Calculated properties

[r2SCAN+rVV10] α-cristobalite SiO2 (101) with silanol number αOH = 4.9 nm⁻² (single silanols), C atom (in C2H5S; bonded to 3 H and C) of the adsorbed product of the step OH* + EtSH → SEt* + H2O, coverage 0.61 per nm² (remark: the product may have lower forms): C–H bond length = 1.09 Å, bond length d(C-C) = 1.52 Å, z − z(top heavy atom of the adsorbate-free surface) = 1.1 Å
[r2SCAN meta-GGA] melt-quenched amorphous InGaZnO4 (quench rate 270 K/ps), Ga atom (bonded to 4 O; 3.33 Å from the defect) at interstitial H (charge +1; as a hydroxyl; nearest metals Zn at 2.5 Å, In at 2.8 Å, In at 2.8 Å, Ga at 3.0 Å and In at 3.1 Å) (remark: such values missed their lab check; a learned potential made the glass): NQCC C_Q for Ga-71 = 18.3 MHz, asymmetry parameter of the nuclear quadrupole interaction = 0.71